First-principles data

[RS-DDH] C4H5N3O5 (No. 2): theoretical E_g^dir = 4.998 eV
[DFT-PBEsol] GeSi3C3Sn (No. 156): V/N = 14 Å³ per atom
[GFN1-xTB (tight binding)] InB3P4 (No. 156) (remark: without LO-TO splitting): ω_max(Γ) = 783 cm⁻¹
[rev-vdW-DF2] CuI2 (No. 12): crystallographic density D_x = 5.696 g/cm3, average nearest-neighbor distance ⟨d_NN⟩ = 2.620 Å, length of lattice vector a = 7.657 Å, lattice parameter b = 3.780 Å, unit-cell edge length c = 7.299 Å, β (conventional cell) = 118.9 °
[DFT-r2SCAN] Fe4Sb5O13 (No. 2) (remark: not the ground state): V/N = 15 Å³ per atom
[PET-MAD-S 1.6 (machine-learned potential)] AgTa2 (No. 69) (remark: doubtful: it relaxed to a cell whose proportions differ from the given one's by over 8%): formation energy per atom = 0.1 eV per atom
[HSE06+D3] C10H4Cl2N2S (P-1), at 6 GPa (remark: doubtful): effective mass of electrons = 1.32 mₑ
[DFT-PBEsol] Sc2Se3 (No. 70): V/N = 23 Å³ per atom